Computed values

compound; space group; functional; result
tetragonal CuRbC₂; No. 131; r2SCAN; "electron effective mass in the ab plane 0.45 mₑ; electron effective mass along c 0.46 mₑ"
Ba3Cr2PuO9; P-3m1; r²SCAN+U; "electron effective mass in the ab plane 20 mₑ; electron effective mass along c 15 mₑ"
Ra2GdMoO6; I4/mmm; r²SCAN+U; "electron effective mass in the ab plane 1.1 mₑ; electron effective mass along c 0.53 mₑ"
monoclinic Ti₂P₂O₁₂Se; No. 9; r2SCAN; "conduction-band effective mass at 11° from the a axis 4.5 mₑ; electron effective mass along [010] 8.0 mₑ; effective mass of electrons at an angle of 11° to the normal of the ab plane 11 mₑ"
orthorhombic InBa₂AsSe₅; No. 36; r²SCAN+rVV10; "me* along a 0.24 mₑ; electron effective mass along c 2.7 mₑ; electron effective mass along [010] 5.5 mₑ"
hexagonal Mo₂Tl₃LiO₈; No. 186; r2SCAN; "electron effective mass in the ab plane 5.1 mₑ; electron effective mass along c 4.8 mₑ"
orthorhombic Li₂Ge₄O₉; No. 29; r2SCAN; "electron effective mass along c 0.41 mₑ; me* along a 0.44 mₑ; electron effective mass along [010] 0.45 mₑ"
monoclinic C₁₀H₁₅NO₂S; No. 4; r²SCAN+rVV10; "me* along a 3.9 mₑ; electron effective mass along [010] 6.7 mₑ"